crystal & case & functional & remark & Franck–Condon (vertical) transition level from charge +2 to +1, above Ev of a-InGaZnO4 [eV] & E_rel (q: +2 → +1, after the vertical transition) [eV] & Franck–Condon (vertical) transition level from charge +1 to +2, above Ev of a-InGaZnO4 [eV] & E_rel (q: +1 → +2, after the vertical transition) [eV] & mass-weighted distortion ΔQ (+2/+1) [amu^½ Å] \\
\hline
interstitial Ga near the interface of amorphous SiO2 on amorphous InGaZnO4 (model 2) & 0.5 Å into the amorphous InGaZnO4 from interface 2, bonded to 5 O at charge +3, bonded to 1 In + 3 O at charge +1 & hybrid DFT (HSE06) & one site in one model; a metastable level; the glass itself may hold the carrier; includes a wider rearrangement of the stack; the defect moves or rebonds away from this site; not converged with the cell's size; this method missed its lab check; includes rebonding & 3.14 & 1.28 & 0.13 & 1.73 & 23.4 \\